DFT results

α-quartz SiO₂, P_O, spin state with total moment 2 μB for defect charge +1 and 1 μB for defect charge 0
functional: DFT-r2SCAN
remark: the spin is unsure; such values missed their lab check
relaxation energy (charge +1, from the geometry of charge 0): 1.11 eV
Huang Rhys factor (charge +1, from the geometry of charge 0): 29
effective phonon energy (charge +1, along the +1/0 configuration coordinate): 30 meV
relaxation energy (charge 0, from the geometry of charge +1): 1.24 eV
Huang Rhys factor (charge 0, from the geometry of charge +1): 31
effective phonon energy (charge 0, along the +1/0 configuration coordinate): 32 meV

amorphous InGaZnO4 (cooled at 3 K/ps), O atom (bonded to 1 In, 1 Ga and 1 Zn; 3.56 Å from the defect) at an O vacancy holding one H (charge -1; as H on metal; the missing O was bonded to 2 In, 1 Ga and 1 Zn; nearest metals In at 1.3 Å, In at 2.1 Å, Ga at 2.3 Å, Zn at 2.7 Å and Ga at 3.4 Å)
functional: LAK on r2SCAN geometries
remark: such values missed their lab check; a learned potential made the glass; metals trap two of the electrons, and in HSE06 such forms are almost never as stable as charge +1
quadrupole coupling C_Q of ¹⁷O: 4.76 MHz

amorphous Ta2O5 with 4.7 OH per nm², bis(ethylcyclopentadienyl)ruthenium adsorbed on a full inhibitor layer of acetylacetone (enol) (bound by Hacac + OH* → C5H7O2* + H2O; 3.1 per nm²), 1.27 nm² cell, gas at 10 Pa
functional: transition-state theory on ωB97M-V//r2SCAN+rVV10
remark: not checked against measurements; crowded by its periodic images; one patch of a glass that a learned potential made; the slab has a lower form; with estimated vibrations
log10 of the equilibrium fractional coverage by the intact molecule, ignoring reactions (250 °C): -4.8

monoclinic HfO₂ in P2₁/c, Sn_Hf–Nᵢ complex, charge -3, on the O site with 3 Hf at 2.04 to 2.14 Å, atom: N with 3 Hf at 2.12 to 2.24 Å, 1 Sn at 2.14 Å and 5 O at 2.45 to 2.74 Å, part of the defect
functional: PBEsol ΔSCF on r2SCAN geometries
remark: such values missed their lab check
core-level N 1s binding-energy shift (relative to N on O's site at charge -1): -0.60 eV